First-principles data

orthorhombic Cd<sub>2</sub>GeAs<sub>4</sub>(001) deposited on ferroelectric orthorhombic HfO<sub>2</sub>(100) was studied in r2SCAN+rVV10 with HSE06 band edges, where its barrier height for holes going from Cd<sub>2</sub>GeAs<sub>4</sub> to HfO<sub>2</sub> equals 3.55 eV and its barrier height for electrons going from HfO<sub>2</sub> to Cd<sub>2</sub>GeAs<sub>4</sub> equals -1.76 eV.
Within r2SCAN+rVV10 with HSE06 band edges, tetragonal TeO<sub>2</sub>(101) deposited on trigonal GaAsO<sub>4</sub>(0001) is found to have a barrier height for holes going from TeO<sub>2</sub> to GaAsO<sub>4</sub> of 1.10 eV and a barrier height for electrons going from GaAsO<sub>4</sub> to TeO<sub>2</sub> of -0.09 eV.